crystal & symmetry & system & theory & remark & result \\
\hline
HfN & Fm-3m & randomly placed Si atoms on Hf sites, 12.0 per 100 lattice sites, or 24% of the Hf sites & r²SCAN on PBEsol geometries & the lattice partly rebuilt itself on relaxing; not fully relaxed & approximate Hf share of the projected DOS at the Fermi level 78 %; approximate N share of the projected DOS at the Fermi level 17 %; approximate Si share of the projected DOS at the Fermi level 5 % \\
wz-ZnO with a cation-site Ca concentration of 33.3% & - & σ = 0, monodomain, single SQS configuration, Zn$_{32}$Ca$_{16}$O$_{48}$ & r²SCAN+rVV10 & not checked against measurements & C$_{11}$ 162 GPa; C$_{12}$ 114 GPa; C$_{13}$ 101 GPa; C$_{33}$ 121 GPa; C$_{44}$ 34 GPa \\
a free-standing (100) film of 8 cation layers cut from tetragonal (P42/nmc) HfO2 & - & indexed on a 3.6 × 3.6 × 5.2 Å cell, 1×2 cell, bare & r²SCAN+rVV10 & not checked against measurements; it may have no barrier to the lower form; only metastable & surface energy γ (mean of both faces) 1.92 J/m²; energy measured from that of the bulk P21/c monoclinic structure 679.4 meV per cation; relative energy (vs. this slab's lowest-energy structure found) 80 meV per cation; magnitude of the vacuum-level step across the film 0.47 eV \\
process WI$_6$(g) + e⁻ → WI$_5$(g) + I⁺(g) + 2e⁻ & - & - & PBE0-D3(BJ)//ωB97X-D3(BJ) & not checked against measurements; includes a large, rough spin-orbit shift; the neutral has a lower form & E$_{th}$ (thermochemical, 0 K) 11.19 eV \\
the gas-phase ion-pair formation e⁻ + C2F5 → C2F4⁺ + F⁻ + e⁻ & - & parent molecule: pentafluoroethyl radical & r²SCAN-D4//ωB97X-D3(BJ) & not checked against measurements & E$_{th}$ (thermochemical, 0 K) 9.60 eV \\
1.85 at.% Bi-substituted Si (Fd-3m, impurity density 9.2×10²⁰ cm⁻³) & - & periodic dopants in charge state q = 0, undoped lattice parameters from r2SCAN, w/o SOC & TASK on r²SCAN geometries & not checked against measurements & number of conduction electrons per impurity atom 1 \\
perovskite SrTiO3 with 1 Zr for Ti in 8 formula units & - & stress-free, space group R3 & GGA-PBEsol & not checked against measurements & lowest non-acoustic phonon frequency at the gamma point (40-atom cell, LO-TO splitting omitted) 61 cm^-1; frequency of the highest zone-center optical mode (40 atoms per cell, no LO/TO splitting) 825 cm^-1 \\
a C dangling bond (backed by three Si) near the interface of SiO2 on the polar faces of 4H-SiC & - & 0.8 Å into the 4H-SiC from interface 2, the C face, (000-1), of 4H-SiC against SiO2, total charge 0, reaction: among the atoms of C• + HCl, a step that breaks Cl-H and forms Si-Cl and O-H & RPBE & one path at one site in one model; not checked against measurements & ΔE = E$_{final}$ − E$_{initial}$ 1.45 eV \\
1,3-dimethylimidazol-2-ylidene adsorbed on hydroxylated α-Al2O3(0001), with 15.3 bridging OH per nm² & - & coverage 0.73 × 10¹⁴ cm⁻², molecular state & r²SCAN+rVV10 & not checked against measurements & adsorption energy, defined as E(adsorbate/surface) − E(surface) − E(free adsorbate) -0.90 eV \\
reaction AlCpCl* → Al(Cp)* + Cl* on Al/Sc-terminated Al3Sc(111) & - & - & RPBE//rev-vdW-DF2 & this method puts whole depositions too far uphill & ΔE$_{rxn}$ (species adsorbed separately) -0.39 eV \\
reduced-density amorphous InGaZnO$_4$ (ρ = 5.53 g cm⁻³) & - & 14 O atoms (those within 4 Å of the defect) at an O vacancy holding one H (charge +1; as H on metal; the missing O was bonded to 3 In and 1 Zn; nearest metals In at 1.8 Å, In at 2.5 Å, In at 2.8 Å, In at 2.9 Å and Zn at 3.0 Å) & r²SCAN & not checked against measurements; a learned potential made the glass; without the cell's charged background, about 0.2 eV higher per unit of positive charge & average defect-induced change in the initial-state O 1s binding energy of the same atoms 0.14 eV \\
non-crystalline SiO$_2$ with 4.1 surface OH groups per square nanometer & - & reaction O-H* + Ru(EtCp)2 → O-Ru(EtCp)* + EtCpH (Ru(EtCp)2 = bis(ethylcyclopentadienyl)ruthenium) at a full inhibitor layer of (dimethylamino)trimethylsilane (bound by SiMe3(NMe2) + H* → SiC3H9* + C2H7N; 2.8 per nm²), 1.45 nm² periodic slab, gas held at 10 Pa & transition-state theory on ωB97M-V//r²SCAN+rVV10 & not checked against measurements; a higher saddle may lie on the way; an unconfirmed saddle; one patch of a glass that a learned potential made; the slab has a lower form; with estimated vibrations & Arrhenius activation energy for reaction from the adsorbed state (250 °C) 4.27 eV; log10(k/s⁻¹) from the adsorbed state at 250 °C -30.1; log10 of the reverse rate constant in s⁻¹ at 250 °C 5.2; log10 of the reaction probability at 250 °C -41.9 \\